Calculated properties

1. Cu2O3 in R-3c, start: r²SCAN: DFT (r²SCAN) r2SCAN mean-field band gap underlying one-shot GW 0.67 eV
2. FeOF in Pmn21, start: r²SCAN: DFT (r²SCAN) r2SCAN mean-field band gap underlying one-shot GW 1.82 eV
3. tavorite lithium iron hydroxyphosphate: DFT (r²SCAN) r2SCAN mean-field band gap underlying one-shot GW 2.01 eV